Simulation summary

pristine (010) facet of Pnma NiSi (smallest lattice constant b), surface Ni atom (bonded to H and 4 Si, and to B of the adsorbate; 0.3 Å above the adsorbate-free surface's top heavy atom; one of 2 alike) beside intact adsorbed B2H6, θ = 0.89 nm⁻² | r2SCAN ΔSCF on r2SCAN+rVV10 geometries (remark: its lab check passed, but had no case like this; the thin slab distorts; the surface is metastable, as it has a lower form; at best metastable, as a reacted form is lower; a bond of the surface opens) | Ni 2p3/2 chemical shift referenced to the substrate's own Ni 2p3/2 line: -0.75 eV | ΔBE_initial(Ni 2p3/2) vs. substrate peak: -0.71 eV | final-state term of ΔEB(Ni 2p3/2) relative to the substrate peak: -0.04 eV
clean Ni(111), surface Ni atom (bonded to 12 Ni; 2.0 Å below the surface's top heavy atom; one of 16 alike) | RPBE ΔSCF on r2SCAN+rVV10 geometries (remark: about the mean of a spin-split line) | Ni 2p3/2 chemical shift referenced to the substrate's own Ni 2p3/2 line: -0.05 eV